First-principles data

Compound	Functional	Remark	Result
Mo(C6H6)(NH2)* dissociation to Mo(C6H6)* + NH2* on β-Mo2N(001) (Mo/N termination)	rev-vdW-DF2	-	breaking Mo-N bond distance at the TS 2.72 Å; ν_imag of the transition state (magnitude, slab frozen) 130 1/cm; Bader charge on the adsorbate in the transition state (net) -0.43 e; zero-point energy correction to the forward activation energy -0.03 eV
reaction Mo(N(CH3)2)* + H* → Mo* + HN(CH3)2* on Mo(321)	rev-vdW-DF2	the saddle is only one stage's, and another may be higher; the barrier may be too low, as DFT didn't follow the whole path; DFT didn't follow the whole path	breaking Mo-N bond distance at the TS 2.95 Å; transition-state N–H distance for the bond being formed 1.04 Å; ν_imag of the transition state (magnitude, slab frozen) 107 1/cm; Bader charge on the adsorbate in the transition state (net) -0.13 e; zero-point energy correction to the forward activation energy 0.13 eV